| Formula | Symmetry | Functional | g(EF) [per eV per atom] |
|---|---|---|---|
| 6H-perovskite Ir2ZrBa3O9 | - | r²SCAN | 0.053 |
| Al2Zn3Pd2 | C2/m, no. 12 | r²SCAN | 0.18 |